First-principles data

| Crystal | Space group | Case | Method | Remark | m_e* [m_e] |
|---|---|---|---|---|---|
| ordered Si₀.₅Sn₀.₅ | F-43m, No. 216 | - | GGA-PBEsol | - | 0.13 |
| Hf2ZrS5Se | - | sheet | GGA-PBEsol | doubtful | 0.45 |
| ordered Sn₀.₂₅Ge₀.₂₅Si₀.₅O₂ | Immm, No. 71 | - | LAK | - | 0.33 |
| hafnium platinum sulfide (HfPtS₄) | P2/m, No. 10 | under uniaxial strain of +1.6% in the [001] direction, other dimensions fixed | DFT-LDA | - | 0.44 |
| lead cadmium selenide (Pb₃CdSe₄) | C2/m, No. 12 | +3% equibiaxial strain in (100), other strain components zero | r2SCAN meta-GGA | - | 0.22 |
| lanthanum bismuth iron oxide (LaBi₂FeO₆) | R3, No. 146 | - | GGA-PBE | doubtful | 3.70 |
| SrZnAsF | P4/nmm, No. 129 | at the lattice parameters of SrZnPF | PBE+D4 | - | 0.22 |
| ordered Cd₀.₂₅Zn₀.₇₅S₀.₇₅Se₀.₂₅ | Cm, No. 8 | - | GGA-PBE | - | 0.14 |